DFT results

* Y2In2GaN5 (space group R-3m), -1.5% biaxial strain in the (10-10) plane: HSE06 (remark: without LO-TO splitting) top optical phonon 628 cm-1
* TiNbN2 (space group Pmma): PET-OMat-S (machine-learned potential) shear modulus (Hill average) 142.3 GPa, Young's modulus (Hill average) 365.5 GPa, Poisson's ratio (Hill average) 0.284, longitudinal speed of sound in a polycrystal 8.326 km/s, transverse speed of sound in a polycrystal 4.573 km/s, elastic Debye temperature 697.7 K
* CaTl2I4 (space group C2/m): GW (G₀W₀@r²SCAN) theoretical band gap 3.93 eV
* PdO2F2 (space group P-1): DD-r²SCANH theoretical smallest direct gap 2.450 eV
* Cd2Sn2S3Se (space group R3m): r2SCAN volume 23.0 Å³/atom
* CoGaF6 (space group R-3): r2SCAN (remark: doubtful: two programs disagree under PBEsol) density of states within about 0.2 eV of the Fermi level 0.653 states/eV per atom
* Cd2ThS4 (space group Cmmm): PBEsol lowest optical phonon at the zone centre (negative if imaginary) 17.73 cm⁻¹
* AlB2-type YB2 (space group P6/mmm): r2SCAN density of states within about 0.2 eV of the Fermi level 0.286 states/eV per atom, mean Fermi velocity 6.503 10⁵ m/s
* SiCl3 (space group R-3): PET-OMAD-S+D3(BJ) (machine-learned potential) volume 27.1 Å³/atom
* KRb3Ge2As4 (space group Cm): PBEsol energy of formation -0.39 eV/atom
* β-indium(II) selenide, +2% strain applied along the [1-100] axis: rVV10 volume 31.2 Å³/atom
* In3S (space group R-3m): r2SCAN (remark: doubtful) Drude plasma energy (in the basal plane) 5.691 eV
* Mg4ZnO5 (space group I4/mmm), (001) biaxial strain, ε = -1.2%: PET-OMat-S+D3(BJ) (machine-learned potential) mean lattice thermal conductivity at 300 K 22.32 W/(m K), lattice thermal conductivity across the c axis at 300 K 25.98 W/(m K), mean lattice thermal conductivity at 300 K with a single isotope of each element 23.53 W/(m K)
* CrSnO2 (space group P63/mmc), (11-20) biaxial strain, ε = -0.75%: LDA net moment 0.73 μB/atom
* In2Ga3N5 (space group R3m): PBEsol (remark: doubtful: the gap is so narrow that the bands may be inverted) hole mass (harmonic mean over directions) 0.153 m_e
* RuAsP (space group Pmn21), (001) biaxial strain, ε = +1%: HSE06 theoretical smallest direct gap 1.599 eV